Simulation summary

[rev-vdW-DF2] CH3N(CH2)NH2/Ru(0001) (remark: this method missed its lab check): ΔE_f (vs. CH4(g), NH3(g), H2(g)) = 1.70 eV
[r²SCAN+rVV10//rev-vdW-DF2] CH3C(O)O/Rh(111) (remark: the same calculation in rev-vdW-DF2 missed its lab check; the slab's lower magnetic state isn't used): ΔE_f (vs. CH4(g), H2O(g), H2(g)) = 1.49 eV